Q: What does r2SCAN, for its lowest face give for BFe6P (C2, No. 5)?
A: The E_surf is 1.67 J/m2 and the workfunction ϕ is 4.24 eV.